Computed values

We ran r2SCAN+rVV10//rev-vdW-DF2 on the reaction Hacac* → acac* + H* on Mo(321) (Hacac: acetylacetone (enol), acac: acetylacetonate) (remark: the same calculation in rev-vdW-DF2 missed its lab check) and found that its barrier height from the adsorbed reactant to the transition state is 0.57 eV and its apparent activation energy relative to the gas-phase reactant is -2.76 eV. We ran r2SCAN+rVV10//rev-vdW-DF2 on Al(Me-amd)(C2H5)2* → Al(C2H5)2* + Me-amd* on Al/Co-terminated CoAl(110) (Me-amd: N,N'-dimethylacetamidinate) (remark: the same calculation in rev-vdW-DF2 missed its lab check; the slab's lower magnetic state isn't used) and found that its barrier height from the adsorbed reactant to the transition state is 0.14 eV and its apparent activation energy relative to the gas-phase reactant is -2.06 eV. When the loss of one H atom from adsorbed HCO to the Ru(10-15) surface, leaving CO* and H* is calculated with RPBE//rev-vdW-DF2, the barrier height from the adsorbed reactant to the transition state is 0.05 eV. We ran RPBE//rev-vdW-DF2 on SiCl3I* ⟶ SiCl3* + I* at the Ni-terminated (100) facet of δ-phase Ni2Si (lattice constants b < a < c) and found that its barrier height from the adsorbed reactant to the transition state is 0.54 eV and its apparent activation energy relative to the gas-phase reactant is 0.33 eV.